| Crystal | Symmetry | System | Theory | Remark | Result |
|---|---|---|---|---|---|
| HfSiO4 | I41/amd | B on Si's site next to a vacancy of O, charge 0, spin 1/2, about Cs symmetry, nucleus: B with 3 O at 1.39 Å, part of the defect, 4.13 Å from the atom with the most spin | PBEsol on HSE06 geometries | - | isotropic ¹¹B hyperfine coupling constant -0.29 MHz; axial part b of the boron-11 hyperfine tensor (where A∥ = a + 2b) 1.53 MHz; nuclear quadrupole coupling constant of ¹¹B 3.02 MHz; local spin population from Voronoi analysis 0.076 electrons |
| h-boron nitride | P6<sub>3</sub>/mmc | magnesium substituting for boron (Mg<sub>B</sub>), at the measured lattice, charge +1, spin 1, about C3v symmetry, nucleus: B with 3 N at 1.44 to 1.45 Å, 2.78 Å from the atom with the most spin, mean of 3 alike | hybrid DFT (HSE06) | in a test radical the isotropic part was over 25% off the all-electron value | isotropic ¹¹B hyperfine coupling constant -1.09 MHz; axial part b of the boron-11 hyperfine tensor (where A∥ = a + 2b) 0.40 MHz |
| cubic diamond (carbon) | - | boron on a lattice site neighboring germanium on a lattice site (B<sub>C</sub>–Ge<sub>C</sub>), charge 0, spin 1/2, about C3v symmetry, nucleus: B with 3 C at 1.54 Å and 1 Ge at 1.86 Å, part of the defect and with the most spin | r2SCAN on HSE06 geometries | in a test radical the isotropic part was over 25% off the all-electron value | isotropic ¹¹B hyperfine coupling constant 52.1 MHz; axial part b of the boron-11 hyperfine tensor (where A∥ = a + 2b) 24.8 MHz |
| 4H-carborundum | - | boron substituting for silicon neighboring a fluorine interstitial defect (B<sub>Si</sub>–F<sub>i</sub>), 4H polytype, charge -1, spin 1/2, on the quasi-cubic site of Si, about C1 symmetry, nucleus: B with 1 F at 1.39 Å and 3 C at 1.71 to 1.72 Å, part of the defect, 3.22 Å from the atom with the most spin | DD-PBE0 on HSE06 geometries | this charge is never the stable one | isotropic ¹¹B hyperfine coupling constant 2.95 MHz; axial part b of the boron-11 hyperfine tensor (where A∥ = a + 2b) 2.57 MHz; nuclear quadrupole coupling constant of ¹¹B 1.32 MHz; local spin population from Voronoi analysis 0.014 electrons |